Simulation summary

Within LDA+U, ZnHfS₃ (R3̄, no. 148) (under an applied pressure of 6 GPa) is found to have a calculated energy band gap of 1.04 eV.